{"compound": "C_i at the 52.2° Σ75 (3 -4 0)/(2 -11 10) asymmetric GB in NiAl (CsCl type)", "system": "site no. 35 of 108 in order of increasing energy from a machine-learning potential, 0.81 solutes per nm²", "method": "r²SCAN + Landauer transport", "remark": "this method missed its lab check on pure metals' clean boundaries; may depend on the cell's size; may not be converged", "specific resistance added to the clean boundary's [fΩ m²]": 0.092, "specific resistance [fΩ m²]": 0.815, "mean electron reflection probability (incident from the (3 -4 0) grain) [%]": 45.4, "mean electron reflection probability (incident from the (2 -11 10) grain) [%]": 45.9, "Landauer conductance per area [×10¹⁵ S/m²]": 0.5601}
{"compound": "[Ni(C2H3N)(H2O)5]²⁺ complex in water", "system": "octahedral, triplet, ligand bound by 1 N; ligand, in any protonation state: acetonitrile", "method": "ωB97M-V/SMD//B3LYP-D4 with no outer waters", "intrinsic atomic orbital charge on Ni [e]": 1.41, "intrinsic atomic orbital charge on the acetonitrile ligand [e]": 0.11, "mean intrinsic atomic orbital charge per water ligand [e]": 0.10, "intrinsic atomic orbital charge on the most positive H [e]": 0.436, "spin population on Ni": 1.78}
{"compound": "free pair of neutral bromine and rhodium atoms", "system": "spin treatment: unrestricted, state: lowest found", "method": "scalar-relativistic LDA", "remark": "unlike r2SCAN's", "net number of unpaired spins (0.3 Å apart)": 2}
{"compound": "NH2/NH-terminated β-Si3N4(0001) (6.0 NH2 nm⁻², 6.0 NH nm⁻²)", "system": "band of the bend of NH bonded to two Si (2 modes per cell) at the reacting site before the step N-H* + Si(nPr)Cl3 → N-Si(nPr)Cl2* + HCl, lateral cell size 1.5 nm²", "method": "r²SCAN+rVV10", "remark": "not checked against measurements", "infrared intensity (per cell, field normal to the surface) [km/mol]": 20}
{"compound": "a single Cl adatom on Ni(111)", "method": "RPBE", "remark": "not checked against measurements", "adsorption energy from the free atom (negative if bound) [eV]": -3.165}
{"compound": "Au", "space_group": "Fm-3m", "system": "vanadium substitutional", "method": "RPBE + defect scattering theory", "remark": "may not be converged with the cell's size; spin-orbit coupling would change it", "residual resistivity in the dilute limit [μΩ cm per at.%]": 8.62}
{"compound": "amorphous InGaZnO4", "system": "O atom (bonded to 1 In, 1 Ga and 2 Zn; 3.11 Å from the defect) at interstitial H (charge +1; as a hydroxyl; nearest metals Ga at 2.4 Å, Zn at 2.5 Å, In at 2.7 Å, Ga at 2.8 Å and In at 3.1 Å)", "method": "HSE06 on r²SCAN geometries", "remark": "such values missed their lab check; a learned potential made the glass", "quadrupole coupling C_Q of ¹⁷O [MHz]": 3.90}
{"compound": "GeSi3", "space_group": "P-4m2", "system": "point defect Ca_Ge, chemically ordered alloy", "method": "r²SCAN with HSE06 band edges", "remark": "a charge may not be stable; this method missed its lab check", "transition level above valence band (-1/-2) [eV]": 0.83, "transition level below conduction band (-1/-2) [eV]": 0.09}
{"compound": "cubic diamond (C)", "system": "He diffusing interstitially, path: the lowest for long-range travel, charge 0", "method": "DFT (r2SCAN)", "migration barrier [eV]": 2.26}
{"compound": "α-cristobalite SiO2(101) with single silanols (one OH per surface Si) at 4.9 per nm²", "system": "reaction O-MoCl4* + AlHMe2 → O-MoHCl3* + AlMe2Cl (ligand swap with a co-reactant; following O-H* + MoCl5 → O-MoCl4* + HCl; the grafted Mo is bonded to one O of the surface), 1.63 nm² slab cell", "method": "HSE06-D3(BJ)//r²SCAN+rVV10 with a ωB97M-V cluster correction", "remark": "not checked against measurements", "adsorption energy before reaction (negative if bound) [eV]": -1.79, "reaction energy (from the separated reactants to the separated products) [eV]": -1.04, "reaction energy (from the separated reactants to the adsorbed products, before desorption) [eV]": -2.18, "desorption energy of the gaseous product [eV]": 1.14}
{"compound": "bare monoclinic WO3(001)", "system": "ordered monolayer of the amine C12H27N (R-NH2 → RNH2*, R = dodecyl)", "method": "r²SCAN+rVV10 on rev-vdW-DF2 geometries", "remark": "this kind of calculation missed its lab check", "packing density with the lowest energy per molecule (out of 1.84 and 3.69) [molecules/nm²]": 3.69}
{"compound": "the reaction AlBrI* → AlI* + Br* on Al-terminated Al3Ti(110)", "method": "r²SCAN+rVV10//rev-vdW-DF2", "remark": "the same calculation in rev-vdW-DF2 missed its lab check", "activation barrier from the adsorbed reactant [eV]": 0.38}
{"compound": "CHCCHCHCCHO* → CHCCHCHC* + HCO* on W(110)", "method": "r²SCAN+rVV10//rev-vdW-DF2", "remark": "the same calculation in rev-vdW-DF2 missed its lab check", "activation barrier from the adsorbed reactant [eV]": 0.85}
{"compound": "180° domain wall on (010) in polar orthorhombic (Pca21) Hf0.5Zr0.5O2", "system": "with the tetragonal pattern kept and the polar layers shifted by half a cell, cations ordered in planes that alternate along b", "method": "r²SCAN+rVV10", "remark": "not checked against measurements", "change in polarization across the wall (with oxygen staying in its cation tetrahedron) [μC/cm²]": 108.1, "expansion across the wall [pm]": 8}
{"compound": "elementary step CH3OH* → CH3* + OH* on TiN(100) with mixed N/Ti termination", "method": "rev-vdW-DF2", "C-O distance in the transition state (breaking bond) [Å]": 2.11, "magnitude of the transition state's imaginary frequency (rigid slab) [cm-1]": 375, "net Bader charge on the adsorbate in the transition state [e]": -0.46, "zero-point correction to the forward barrier [eV]": -0.19}
{"compound": "F_O in amorphous In-Ga-Zn-O (In:Ga:Zn = 2:2:1)", "system": "site average, E_F at the conduction-band edge, referenced to ½F2 and ½O2", "method": "DD-PBE0", "remark": "a learned potential made the glass; not checked against measurements; some sites trap no further electrons", "formation energy (charge +1) [eV]": -0.57}
{"compound": "amorphous InGaZnO_x (In/Ga/Zn molar ratio 4/2/3)", "system": "O atom (bonded to 2 In and 1 Ga at 1.91 to 2.19 Å), quenched structure 6, no defects", "method": "LAK on r²SCAN geometries", "remark": "such values missed their lab check; a learned potential made the glass", "quadrupole coupling C_Q of ¹⁷O [MHz]": 4.26}
{"compound": "reaction Mn(OH)(CO)3(g) + e⁻ → Mn(OH)(CO)2⁻(g) + CO⁺(g) + e⁻", "method": "r²SCAN-D4//ωB97X-D3(BJ)", "remark": "not checked against measurements; the double hybrid and the other functionals disagree; a ground state's spin is unsure", "thermochemical threshold energy at 0 K [eV]": 14.25}
{"compound": "bare Ru(0001)", "system": "RuO4 adsorbed on a full inhibitor layer of trimethoxy(propyl)silane (bound by Si(nPr)(OMe)3 → SiC6H15O3* + ½ H2; 1.9 per nm²), 1.57 nm² cell", "method": "transition-state theory on rev-vdW-DF2//r²SCAN+rVV10", "remark": "not checked against measurements; its electronic state is in doubt; with estimated vibrations", "Arrhenius activation energy of molecular desorption (250 °C) [eV]": 3.05, "log10 of the rate constant of molecular desorption in s⁻¹ (150 °C)": -18.6, "log10 of the rate constant of molecular desorption in s⁻¹ (250 °C)": -11.7, "log10 of the rate constant of molecular desorption in s⁻¹ (350 °C)": -7.0}
{"compound": "amorphous HfO2 surface bearing 6.7 OH groups per nm²", "system": "inhibitor layer of pyrrole (bound by pyrrole + OH* → C4H4N* + H2O), lateral cell area: 1.19 nm²", "method": "rev-vdW-DF2//r²SCAN+rVV10", "remark": "r2SCAN+rVV10 missed its lab check on layers' densities and losses; one patch of a glass that a learned potential made", "reaction energy per added molecule (from 0 to 0.8 per nm²) [eV]": 0.25, "reaction energy per added molecule (from 0.8 to 1.7 per nm²) [eV]": 0.53, "reaction energy per added molecule (from 1.7 to 2.5 per nm²) [eV]": 0.70}
{"compound": "β-ZrF4(100) plus one ZrF4 formula unit", "system": "reaction Zr(CH3)* + 3 F* → ZrF3(CH3)(g) at the added Zr atom (originally bonded to 6 F), lateral cell area of 1.54 nm²", "method": "ωB97M-V//r²SCAN+rVV10", "remark": "not checked against measurements", "desorption energy of the etch product [eV]": 1.99}
{"compound": "gas-phase dissociative ionization e⁻ + MoO2Cl(OEt) → MoOCl(OEt) + O⁺ + 2 e⁻", "method": "ωB97M-V//ωB97X-D3(BJ)", "remark": "not checked against measurements", "thermochemical threshold energy at 0 K [eV]": 19.82}
{"compound": "Si(100)-2×1:H, with a single H on every dimer atom", "system": "dicarbonyl(methylcyclopentadienyl)(nitrosyl)molybdenum adsorbed, lateral cell area: 1.18 nm²", "method": "rev-vdW-DF2//r²SCAN+rVV10", "remark": "not checked against measurements", "molecular adsorption energy (negative if bound) [eV]": -0.53}
{"compound": "elementary step Mo(CH2CHCHCH2)* + * → Mo(CH2CHCHCH)* + H* on Mo(110)", "method": "harmonic transition-state theory on RPBE//rev-vdW-DF2", "log10 of the forward rate constant in s⁻¹ (200 °C)": 7.0, "log10 of the forward rate constant in s⁻¹ (300 °C)": 8.1, "log10 of the forward rate constant in s⁻¹ (400 °C)": 8.9, "log10 of the backward rate constant in s⁻¹ (300 °C, per site at unit coverages)": 4.6}